Calculated properties

Compound  Symmetry  Case  Functional  Remark  Result
rutile titanium(IV) oxide  -  H<sub>i</sub>  DD-RSH-CAM  not checked against measurements  zero phonon line (hole capture at charge 0) 3.40 eV; relaxation energy (hole capture at charge 0) 0.94 eV; mean phonon energy (hole capture at charge 0) 83 meV; lower bound on the Huang Rhys factor (hole capture at charge 0) 11.4; classical barrier to nonradiative capture (hole capture at charge 0) 1.61 eV; emission peak if radiative (hole capture at charge 0) 2.46 eV
periclase (magnesium monoxide)  -  Ti<sub>Mg</sub>  hybrid DFT (HSE06)  this method missed its lab check on levels  zero phonon line (electron capture at charge +2) 3.48 eV; relaxation energy (electron capture at charge +2) 1.32 eV; mean phonon energy (electron capture at charge +2) 82 meV; lower bound on the Huang Rhys factor (electron capture at charge +2) 16.1; classical barrier to nonradiative capture (electron capture at charge +2) 0.88 eV; emission peak if radiative (electron capture at charge +2) 2.16 eV
GaAl<sub>7</sub>N<sub>8</sub>  Cm, monoclinic  Ta<sub>i</sub>, alloy with an ordered atomic arrangement  DD-RSH-CAM  a lower state may be missing; this method missed its lab check on levels  zero phonon line (hole capture at charge +2) 3.47 eV; relaxation energy (hole capture at charge +2) 0.68 eV; mean phonon energy (hole capture at charge +2) 83 meV; lower bound on the Huang Rhys factor (hole capture at charge +2) 8.1; classical barrier to nonradiative capture (hole capture at charge +2) 2.88 eV; emission peak if radiative (hole capture at charge +2) 2.79 eV
wurtzite AlN  P63mc  W on Al's site  DD-RSH-CAM  -  zero phonon line (electron capture at charge +2) 3.69 eV; relaxation energy (electron capture at charge +2) 0.83 eV; mean phonon energy (electron capture at charge +2) 98 meV; lower bound on the Huang Rhys factor (electron capture at charge +2) 8.5; classical barrier to nonradiative capture (electron capture at charge +2) 2.47 eV; emission peak if radiative (electron capture at charge +2) 2.86 eV
YAG (Y3Al5O12)  Ia-3d  Na on Al's site, on the 16a site with 6 O neighbours at a mean 1.92 Å  r2SCAN with HSE06 band edges + a polaron self-interaction correction  a lower state may be missing; a charge may not be stable  zero phonon line (electron capture at charge -1) 4.42 eV; relaxation energy (electron capture at charge -1) 1.24 eV; mean phonon energy (electron capture at charge -1) 65 meV; lower bound on the Huang Rhys factor (electron capture at charge -1) 19.2; classical barrier to nonradiative capture (electron capture at charge -1) 2.04 eV; emission width at 300 K (electron capture at charge -1) 0.72 eV
Al<sub>7</sub>BN<sub>8</sub>  Cm, monoclinic  vanadium substituting for aluminum, ordered alloy, Wyckoff position 4b, coordinated by 4 N at an average distance of 1.90 Å  r2SCAN with HSE06 band edges  this method missed its lab check on levels  zero phonon line (hole capture at charge 0) 2.59 eV; relaxation energy (hole capture at charge 0) 0.80 eV; mean phonon energy (hole capture at charge 0) 84 meV; lower bound on the Huang Rhys factor (hole capture at charge 0) 9.5; classical barrier to nonradiative capture (hole capture at charge 0) 1.00 eV; emission width at 300 K (hole capture at charge 0) 0.64 eV
2H-WSe2  P63/mmc  interstitial Ru  r2SCAN+rVV10 with HSE06 band edges  a lower state may be missing  zero phonon line (hole capture at charge -1) 0.92 eV; relaxation energy (hole capture at charge -1) 0.10 eV; mean phonon energy (hole capture at charge -1) 27 meV; lower bound on the Huang Rhys factor (hole capture at charge -1) 3.6; classical barrier to nonradiative capture (hole capture at charge -1) 1.77 eV; emission width at 300 K (hole capture at charge -1) 0.17 eV
corundum (aluminium oxide)  -  Mo<sub>Al</sub>  DD-RSH-CAM  -  zero phonon line (electron capture at charge +1) 5.57 eV; relaxation energy (electron capture at charge +1) 1.18 eV; mean phonon energy (electron capture at charge +1) 100 meV; lower bound on the Huang Rhys factor (electron capture at charge +1) 11.8; classical barrier to nonradiative capture (electron capture at charge +1) 4.06 eV; emission peak if radiative (electron capture at charge +1) 4.38 eV
alpha-quartz germanium oxide  P3<sub>1</sub>21, trigonal  Sn<sub>Ge</sub>  r2SCAN with HSE06 band edges + a polaron self-interaction correction  -  zero phonon line (electron capture at charge +1) 4.51 eV; relaxation energy (electron capture at charge +1) 1.33 eV; mean phonon energy (electron capture at charge +1) 52 meV; lower bound on the Huang Rhys factor (electron capture at charge +1) 25.4; classical barrier to nonradiative capture (electron capture at charge +1) 1.89 eV; emission width at 300 K (electron capture at charge +1) 0.71 eV
zinc-blende aluminium antimonide  -  Co<sub>i</sub>  hybrid DFT (HSE06)  a lower state may be missing; this method missed its lab check on levels  zero phonon line (hole capture at charge 0) 1.29 eV; relaxation energy (hole capture at charge 0) 0.10 eV; emission peak if radiative (hole capture at charge 0) 1.19 eV; emission width at 300 K (hole capture at charge 0) 0.17 eV
wurtzite gallium mononitride  -  Cr<sub>Ga</sub>  r2SCAN with HSE06 band edges  this method missed its lab check on levels  zero phonon line (hole capture at charge 0) 2.37 eV; relaxation energy (hole capture at charge 0) 0.59 eV; mean phonon energy (hole capture at charge 0) 76 meV; lower bound on the Huang Rhys factor (hole capture at charge 0) 7.8; classical barrier to nonradiative capture (hole capture at charge 0) 1.33 eV; emission width at 300 K (hole capture at charge 0) 0.53 eV
2H-tungsten(IV) sulfide  P6<sub>3</sub>/mmc, hexagonal  As<sub>i</sub>  r2SCAN+rVV10 with HSE06 band edges  a lower state may be missing  zero phonon line (electron capture at charge +1) 0.88 eV; relaxation energy (electron capture at charge +1) 0.21 eV; emission width at 300 K (electron capture at charge +1) 0.25 eV
zinc-blende ZnSe  -  Sb<sub>Se</sub>  DD-RSH-CAM  a charge may not be stable; this method missed its lab check on levels  zero phonon line (electron capture at charge 0) 1.75 eV; relaxation energy (electron capture at charge 0) 0.47 eV; mean phonon energy (electron capture at charge 0) 24 meV; lower bound on the Huang Rhys factor (electron capture at charge 0) 19.5; classical barrier to nonradiative capture (electron capture at charge 0) 0.88 eV; emission peak if radiative (electron capture at charge 0) 1.28 eV
sellaite (magnesium difluoride)  -  B<sub>Mg</sub>  DD-RSH-CAM  this method missed its lab check on levels  zero phonon line (hole capture at charge 0) 11.27 eV; relaxation energy (hole capture at charge 0) 4.24 eV; mean phonon energy (hole capture at charge 0) 71 meV; lower bound on the Huang Rhys factor (hole capture at charge 0) 59.6; classical barrier to nonradiative capture (hole capture at charge 0) 2.91 eV; emission peak if radiative (hole capture at charge 0) 7.03 eV
trigonal lithium metaniobate  -  Al<sub>i</sub>  DD-RSH-CAM  a lower state may be missing; the guest may have taken a host atom's site; this method missed its lab check on levels  zero phonon line (hole capture at charge +2) 5.01 eV; relaxation energy (hole capture at charge +2) 0.82 eV; mean phonon energy (hole capture at charge +2) 93 meV; lower bound on the Huang Rhys factor (hole capture at charge +2) 8.9; classical barrier to nonradiative capture (hole capture at charge +2) 5.33 eV; emission peak if radiative (hole capture at charge +2) 4.19 eV
2H-molybdenum(IV) sulfide  -  Pd<sub>Mo</sub>  DD-RSH-CAM  a less sure level; a lower state may be missing  zero phonon line (electron capture at charge 0) 0.92 eV; relaxation energy (electron capture at charge 0) 0.14 eV; mean phonon energy (electron capture at charge 0) 25 meV; lower bound on the Huang Rhys factor (electron capture at charge 0) 5.5; classical barrier to nonradiative capture (electron capture at charge 0) 1.10 eV; emission peak if radiative (electron capture at charge 0) 0.78 eV
zinc-blende GeSi  F-43m  Ru on Ge's site  hybrid DFT (HSE06)  -  zero phonon line (hole capture at charge -1) 0.91 eV
alpha-trisilicon tetranitride  P31c, trigonal  Fe<sub>Si</sub>, 6c site, 4-fold coordinated by nitrogen, average site–N distance 1.74 Å  hybrid DFT (HSE06)  this method missed its lab check on levels  zero phonon line (hole capture at charge -2) 3.98 eV; relaxation energy (hole capture at charge -2) 0.64 eV; mean phonon energy (hole capture at charge -2) 110 meV; lower bound on the Huang Rhys factor (hole capture at charge -2) 5.8; classical barrier to nonradiative capture (hole capture at charge -2) 4.38 eV; emission peak if radiative (hole capture at charge -2) 3.34 eV
ferroelectric lithium metatantalate  -  Ni<sub>i</sub>  hybrid DFT (HSE06)  a lower state may be missing; a charge may not be stable; this method missed its lab check on levels  zero phonon line (electron capture at charge +3) 4.03 eV; relaxation energy (electron capture at charge +3) 1.38 eV; mean phonon energy (electron capture at charge +3) 72 meV; lower bound on the Huang Rhys factor (electron capture at charge +3) 19.1; classical barrier to nonradiative capture (electron capture at charge +3) 1.27 eV; emission peak if radiative (electron capture at charge +3) 2.65 eV
disilicon dinitride oxide  Cmc2<sub>1</sub>, orthorhombic  Cl<sub>N</sub>  DD-RSH-CAM  a charge may not be stable  zero phonon line (hole capture at charge -1) 5.38 eV; relaxation energy (hole capture at charge -1) 1.68 eV; emission peak if radiative (hole capture at charge -1) 3.70 eV; emission width at 300 K (hole capture at charge -1) 0.85 eV
cubic diamond (carbon)  -  Ce<sub>C</sub>  DD-RSH-CAM  not converged with the cell's size; not checked against measurements  zero phonon line (electron capture at charge +1) 4.08 eV; relaxation energy (electron capture at charge +1) 0.47 eV; mean phonon energy (electron capture at charge +1) 67 meV; lower bound on the Huang Rhys factor (electron capture at charge +1) 7.0; classical barrier to nonradiative capture (electron capture at charge +1) 6.94 eV; emission peak if radiative (electron capture at charge +1) 3.61 eV
Ge<sub>4</sub>Se<sub>3</sub>S  P-1, triclinic  Cl<sub>i</sub>, alloy with an ordered atomic arrangement  r2SCAN+rVV10 with HSE06 band edges  a lower state may be missing  zero phonon line (electron capture at charge 0) 1.01 eV; relaxation energy (electron capture at charge 0) 0.42 eV; mean phonon energy (electron capture at charge 0) 21 meV; lower bound on the Huang Rhys factor (electron capture at charge 0) 20.2; classical barrier to nonradiative capture (electron capture at charge 0) 0.21 eV; emission width at 300 K (electron capture at charge 0) 0.35 eV
ZnInGaO4  R3m  Na on Ga's site  r2SCAN with HSE06 band edges + a polaron self-interaction correction  -  zero phonon line (electron capture at charge -1) 1.39 eV; relaxation energy (electron capture at charge -1) 0.91 eV; mean phonon energy (electron capture at charge -1) 46 meV; lower bound on the Huang Rhys factor (electron capture at charge -1) 19.7; classical barrier to nonradiative capture (electron capture at charge -1) 0.06 eV
hexagonal cadmium(II) selenide  -  O<sub>i</sub>  DD-RSH-CAM  a lower state may be missing; this method missed its lab check on levels  zero phonon line (electron capture at charge +1) 1.57 eV; relaxation energy (electron capture at charge +1) 0.66 eV; mean phonon energy (electron capture at charge +1) 51 meV; classical barrier to nonradiative capture (electron capture at charge +1) 0.32 eV; emission peak if radiative (electron capture at charge +1) 0.91 eV; emission width at 300 K (electron capture at charge +1) 0.50 eV
ZrO2  Pca21  Ce on Zr's site  DD-RSH-CAM  not checked against measurements  zero phonon line (hole capture at charge -1) 4.12 eV; relaxation energy (hole capture at charge -1) 1.19 eV; mean phonon energy (hole capture at charge -1) 75 meV; lower bound on the Huang Rhys factor (hole capture at charge -1) 15.9; classical barrier to nonradiative capture (hole capture at charge -1) 1.80 eV; emission peak if radiative (hole capture at charge -1) 2.93 eV
GeAsSe  Pnna, orthorhombic  Si<sub>i</sub>  hybrid DFT (HSE06)  a lower state may be missing; the guest may have taken a host atom's site; this method missed its lab check on levels  zero phonon line (electron capture at charge +1) 1.22 eV; relaxation energy (electron capture at charge +1) 0.19 eV; emission peak if radiative (electron capture at charge +1) 1.03 eV; emission width at 300 K (electron capture at charge +1) 0.24 eV
alpha-germanium(II) telluride  R3m, rhombohedral  Ru<sub>i</sub>  hybrid DFT (HSE06)  a lower state may be missing; a charge may not be stable; this method missed its lab check on levels  zero phonon line (hole capture at charge -1) 0.44 eV; relaxation energy (hole capture at charge -1) 0.15 eV; mean phonon energy (hole capture at charge -1) 14 meV; lower bound on the Huang Rhys factor (hole capture at charge -1) 10.5; classical barrier to nonradiative capture (hole capture at charge -1) 0.14 eV; emission peak if radiative (hole capture at charge -1) 0.29 eV
α-quartz silicon(IV) oxide  P3<sub>2</sub>21, trigonal  Na<sub>i</sub>  DD-RSH-CAM  a lower state may be missing; this method missed its lab check on levels  zero phonon line (hole capture at charge 0) 9.96 eV; relaxation energy (hole capture at charge 0) 3.14 eV; mean phonon energy (hole capture at charge 0) 73 meV; lower bound on the Huang Rhys factor (hole capture at charge 0) 43.0; classical barrier to nonradiative capture (hole capture at charge 0) 3.70 eV; emission peak if radiative (hole capture at charge 0) 6.82 eV
hafnium zirconate  P2<sub>1</sub>, monoclinic  N<sub>i</sub>, alloy with an ordered atomic arrangement  r2SCAN with HSE06 band edges  a lower state may be missing  zero phonon line (electron capture at charge 0) 2.92 eV; relaxation energy (electron capture at charge 0) 1.36 eV; emission width at 300 K (electron capture at charge 0) 0.75 eV
cubic gallium monoarsenide  -  Mo<sub>Ga</sub>  DD-RSH-CAM  -  zero phonon line (hole capture at charge 0) 0.88 eV; relaxation energy (hole capture at charge 0) 0.27 eV; mean phonon energy (hole capture at charge 0) 22 meV; lower bound on the Huang Rhys factor (hole capture at charge 0) 12.5; classical barrier to nonradiative capture (hole capture at charge 0) 0.34 eV; emission peak if radiative (hole capture at charge 0) 0.61 eV
In<sub>3</sub>AlAs<sub>4</sub>  P-43m, cubic  Fe<sub>Al</sub>, alloy with an ordered atomic arrangement  DD-RSH-CAM  this method missed its lab check on levels  zero phonon line (electron capture at charge 0) 0.72 eV; relaxation energy (electron capture at charge 0) 0.15 eV; mean phonon energy (electron capture at charge 0) 24 meV; lower bound on the Huang Rhys factor (electron capture at charge 0) 6.1; classical barrier to nonradiative capture (electron capture at charge 0) 0.56 eV; emission peak if radiative (electron capture at charge 0) 0.57 eV
zinc-blende gallium monophosphide  -  Sn<sub>P</sub>  DD-RSH-CAM  this method missed its lab check on levels  zero phonon line (electron capture at charge 0) 1.50 eV; relaxation energy (electron capture at charge 0) 0.29 eV; mean phonon energy (electron capture at charge 0) 32 meV; lower bound on the Huang Rhys factor (electron capture at charge 0) 9.0; classical barrier to nonradiative capture (electron capture at charge 0) 1.28 eV; emission peak if radiative (electron capture at charge 0) 1.21 eV